Calculated properties

| formula | functional | remark | result |
|---|---|---|---|
| boron adatom on zinc (0001) | transition-state theory on PBEsol | the same calculation in r2SCAN+rVV10 missed its lab check on barriers; the adatom is metastable, as it's lower once it enters or rearranges the surface; the adatom is partly embedded, or the surface buckles under it; the prefactor is assumed, and may be tenfold off | Γ_hop per path in the easiest direction at 25 °C 1.5e+07 s⁻¹; Γ_hop per path in the easiest direction at 100 °C 2.6e+08 s⁻¹; Γ_hop per path in the easiest direction at 250 °C 6.9e+09 s⁻¹; Γ_hop per path in the easiest direction at 400 °C 4.6e+10 s⁻¹ |
| silver adatom on hafnium (0001) | transition-state theory on r²SCAN+rVV10 with PBEsol's prefactor | this method missed its lab check on barriers; the slab's magnetism may be an artefact | Γ_hop per path in the easiest direction at 25 °C 1.8e+10 s⁻¹; Γ_hop per path in the easiest direction at 100 °C 4.3e+10 s⁻¹ |
| single adsorbed silver atom on (110)-oriented copper strained 3% in biaxial tension | transition-state theory on RPBE with r²SCAN+rVV10's prefactor | not checked against measurements | Γ_hop per path in the easiest direction at 25 °C 3.8e+08 s⁻¹; Γ_hop per path in the easiest direction at 100 °C 2e+09 s⁻¹; Γ_hop per path in the easiest direction at 250 °C 1.4e+10 s⁻¹; Γ_hop per path in the easiest direction at 400 °C 3.9e+10 s⁻¹ |
| adsorbed Bi monomer on Ru(0001) with a complete H adlayer occupying the threefold fcc sites | transition-state theory on RPBE | the same calculation in r2SCAN+rVV10 missed its lab check on barriers; the prefactor is assumed, and may be tenfold off | Γ_hop per path in the easiest direction at 25 °C 0.00013 s⁻¹; Γ_hop per path in the easiest direction at 100 °C 0.36 s⁻¹; Γ_hop per path in the easiest direction at 250 °C 3400 s⁻¹; Γ_hop per path in the easiest direction at 400 °C 570000 s⁻¹ |
| a single Fe adatom on monolayer h-BN | transition-state theory on PBEsol with r²SCAN+rVV10's prefactor | the same calculation in r2SCAN+rVV10 missed its lab check on barriers | Γ_hop per path in the easiest direction at 25 °C 5.2e+10 s⁻¹ |
| single Hf adatom on monolayer MoTe₂ | transition-state theory on r²SCAN+rVV10 | this method missed its lab check on barriers; the adatom is metastable, as it's lower once it enters or rearranges the surface | Γ_hop per path in the easiest direction at 25 °C 260 s⁻¹; Γ_hop per path in the easiest direction at 100 °C 28000 s⁻¹; Γ_hop per path in the easiest direction at 250 °C 5.6e+06 s⁻¹; Γ_hop per path in the easiest direction at 400 °C 1.1e+08 s⁻¹ |
| single Ta adatom on Pt(111) with both in-plane lattice constants reduced by 3% | transition-state theory on PBEsol with r²SCAN+rVV10's prefactor | not checked against measurements; only a scale, as the barrier is under 3 kT | Γ_hop per path in the easiest direction at 100 °C 2e+11 s⁻¹; Γ_hop per path in the easiest direction at 250 °C 4.5e+11 s⁻¹; Γ_hop per path in the easiest direction at 400 °C 7e+11 s⁻¹ |
| yttrium adatom on rhodium (111) | transition-state theory on RPBE with PBEsol's prefactor | the same calculation in r2SCAN+rVV10 missed its lab check on barriers | Γ_hop per path in the easiest direction at 25 °C 3.2e+09 s⁻¹; Γ_hop per path in the easiest direction at 100 °C 1.1e+10 s⁻¹; Γ_hop per path in the easiest direction at 250 °C 4.9e+10 s⁻¹ |
| antimony adatom on niobium (110) | transition-state theory on r²SCAN+rVV10 | this method missed its lab check on barriers | Γ_hop per path in the easiest direction at 25 °C 760000 s⁻¹; Γ_hop per path in the easiest direction at 100 °C 1.4e+07 s⁻¹; Γ_hop per path in the easiest direction at 250 °C 4.1e+08 s⁻¹; Γ_hop per path in the easiest direction at 400 °C 2.6e+09 s⁻¹ |
| single adsorbed gold atom on (110)-oriented tantalum strained 3% in biaxial tension | transition-state theory on PBEsol with r²SCAN+rVV10's prefactor | not checked against measurements | Γ_hop per path in the easiest direction at 25 °C 65000 s⁻¹; Γ_hop per path in the easiest direction at 100 °C 1.7e+06 s⁻¹; Γ_hop per path in the easiest direction at 250 °C 6.6e+07 s⁻¹; Γ_hop per path in the easiest direction at 400 °C 5.1e+08 s⁻¹ |
| one W atom adsorbed on two Rh monolayers grown pseudomorphically on Ir(111) | transition-state theory on PBEsol | not checked against measurements; the added element's arrangement is assumed | Γ_hop per path in the easiest direction at 25 °C 3100 s⁻¹; Γ_hop per path in the easiest direction at 100 °C 200000 s⁻¹; Γ_hop per path in the easiest direction at 250 °C 2.2e+07 s⁻¹; Γ_hop per path in the easiest direction at 400 °C 3e+08 s⁻¹ |
| single Pt adatom on Au(111) with both in-plane lattice constants reduced by 1.5% | transition-state theory on r²SCAN+rVV10 | not checked against measurements; only a scale, as the barrier is under 3 kT | Γ_hop per path in the easiest direction at 250 °C 1.4e+11 s⁻¹; Γ_hop per path in the easiest direction at 400 °C 2.5e+11 s⁻¹ |
| a single Mn adatom on Ag(111) under 3% of biaxial tension | transition-state theory on r²SCAN+rVV10 | not checked against measurements; only a scale, as the barrier is under 3 kT | Γ_hop per path in the easiest direction at 25 °C 3e+11 s⁻¹; Γ_hop per path in the easiest direction at 100 °C 4.2e+11 s⁻¹; Γ_hop per path in the easiest direction at 250 °C 6.3e+11 s⁻¹; Γ_hop per path in the easiest direction at 400 °C 7.8e+11 s⁻¹ |
| boron adatom on iron (100) | transition-state theory on RPBE | the same calculation in r2SCAN+rVV10 missed its lab check on barriers | Γ_hop per path in the easiest direction at 25 °C 1e-09 s⁻¹; Γ_hop per path in the easiest direction at 100 °C 2.9e-05 s⁻¹; Γ_hop per path in the easiest direction at 250 °C 3.5 s⁻¹; Γ_hop per path in the easiest direction at 400 °C 2400 s⁻¹ |
| single Al adatom on bare rutile TiO2(110) | transition-state theory on r²SCAN+rVV10 | this method missed its lab check on barriers; the adatom is metastable, as it's lower once it enters or rearranges the surface; may depend on the cell and k-mesh; depends on the slab's thickness | Γ_hop per path in the easiest direction at 25 °C 72 s⁻¹; Γ_hop per path in the easiest direction at 100 °C 19000 s⁻¹; Γ_hop per path in the easiest direction at 250 °C 1.2e+07 s⁻¹; Γ_hop per path in the easiest direction at 400 °C 4.2e+08 s⁻¹ |
| single Ag adatom on monolayer WS₂ | transition-state theory on r²SCAN+rVV10 | this method missed its lab check on barriers; only a scale, as the barrier is under 3 kT | Γ_hop per path in the easiest direction at 25 °C 8.7e+10 s⁻¹; Γ_hop per path in the easiest direction at 100 °C 1.4e+11 s⁻¹; Γ_hop per path in the easiest direction at 250 °C 2.3e+11 s⁻¹; Γ_hop per path in the easiest direction at 400 °C 3.1e+11 s⁻¹ |
| a single Cr adatom on Os(0001) | transition-state theory on PBEsol with r²SCAN+rVV10's prefactor | the same calculation in r2SCAN+rVV10 missed its lab check on barriers; functionals disagree on its spin | Γ_hop per path in the easiest direction at 25 °C 820000 s⁻¹; Γ_hop per path in the easiest direction at 100 °C 1.7e+07 s⁻¹; Γ_hop per path in the easiest direction at 250 °C 5.2e+08 s⁻¹; Γ_hop per path in the easiest direction at 400 °C 3.5e+09 s⁻¹ |
| single Ge adatom on monolayer MoSe₂ | transition-state theory on rev-vdW-DF2 with r²SCAN+rVV10's prefactor | the same calculation in r2SCAN+rVV10 missed its lab check on barriers; the program warned about an electronic state; assumes that the spin changes freely along the path; functionals disagree on its spin | Γ_hop per path in the easiest direction at 25 °C 9.7e+08 s⁻¹; Γ_hop per path in the easiest direction at 100 °C 3.4e+09 s⁻¹; Γ_hop per path in the easiest direction at 250 °C 1.4e+10 s⁻¹ |
| a single Ga adatom on bare GaAs(110) | transition-state theory on PBEsol with r²SCAN+rVV10's prefactor | the same calculation in r2SCAN+rVV10 missed its lab check on barriers | Γ_hop per path in the easiest direction at 25 °C 1.8e+08 s⁻¹; Γ_hop per path in the easiest direction at 100 °C 1.1e+09 s⁻¹; Γ_hop per path in the easiest direction at 250 °C 9.2e+09 s⁻¹; Γ_hop per path in the easiest direction at 400 °C 2.9e+10 s⁻¹ |
| germanium adatom on palladium (100) | transition-state theory on r²SCAN+rVV10 with PBEsol's prefactor | this method missed its lab check on barriers; the slab's magnetism may be an artefact | Γ_hop per path in the easiest direction at 25 °C 2.2e-08 s⁻¹; Γ_hop per path in the easiest direction at 100 °C 0.00027 s⁻¹; Γ_hop per path in the easiest direction at 250 °C 12 s⁻¹; Γ_hop per path in the easiest direction at 400 °C 4700 s⁻¹ |
| a single Ge adatom on monolayer 1T-HfS2 | transition-state theory on PBEsol with r²SCAN+rVV10's prefactor | the same calculation in r2SCAN+rVV10 missed its lab check on barriers | Γ_hop per path in the easiest direction at 25 °C 2700 s⁻¹; Γ_hop per path in the easiest direction at 100 °C 190000 s⁻¹; Γ_hop per path in the easiest direction at 250 °C 2.4e+07 s⁻¹; Γ_hop per path in the easiest direction at 400 °C 3.5e+08 s⁻¹ |
| silver adatom on molybdenum (100) | transition-state theory on RPBE with PBEsol's prefactor | the same calculation in r2SCAN+rVV10 missed its lab check on barriers | Γ_hop per path in the easiest direction at 25 °C 1.4e+06 s⁻¹; Γ_hop per path in the easiest direction at 100 °C 2.3e+07 s⁻¹; Γ_hop per path in the easiest direction at 250 °C 5.7e+08 s⁻¹; Γ_hop per path in the easiest direction at 400 °C 3.4e+09 s⁻¹ |
| a single Fe adatom on diamond(111), with one H on each top C atom | transition-state theory on rev-vdW-DF2 | the same calculation in r2SCAN+rVV10 missed its lab check on barriers; the prefactor is assumed, and may be tenfold off; only a scale, as the barrier is under 3 kT | Γ_hop per path in the easiest direction at 25 °C 6e+12 s⁻¹; Γ_hop per path in the easiest direction at 100 °C 7.5e+12 s⁻¹; Γ_hop per path in the easiest direction at 250 °C 1.1e+13 s⁻¹; Γ_hop per path in the easiest direction at 400 °C 1.4e+13 s⁻¹ |
| indium adatom on zirconium (0001) | transition-state theory on RPBE with PBEsol's prefactor | the same calculation in r2SCAN+rVV10 missed its lab check on barriers; the program warned about an electronic state; the slab's magnetism may be an artefact; only a scale, as the barrier is under 3 kT | Γ_hop per path in the easiest direction at 100 °C 1.1e+11 s⁻¹; Γ_hop per path in the easiest direction at 250 °C 2.5e+11 s⁻¹; Γ_hop per path in the easiest direction at 400 °C 3.8e+11 s⁻¹ |